Calculations on an Y_Hf center in polar orthorhombic HfO2 in #29 (charge 0, spin 1/2, about C1 symmetry, nucleus: Hf with 7 O at 2.03 to 2.25 Å, 2.25 Å from the atom with the most spin) with DFT-HSE06 (remark: a lower, rearranged state exists; the defect's images may have set the spin's place; the electron may be partly the host's own) yield a ∫(ρ↑ − ρ↓) dV over the atom's Voronoi cell of -0.005 electrons and a d-orbital spin population in the atom's PAW sphere of -0.005 electrons. Calculations on a nearest-neighbor Cl_C–C_Si pair in 4H-SiC in #186 (4H polytype, charge +2, spin 1/2, on the hexagonal site of Si and the quasi-cubic site of C, about Cs symmetry, nucleus: Si with 4 C at 1.87 to 1.92 Å, 2.8 Å from the atom with the most spin, mean of 2 alike) with PBEsol on HSE06 geometries yield a ∫(ρ↑ − ρ↓) dV over the atom's Voronoi cell of 0.010 electrons.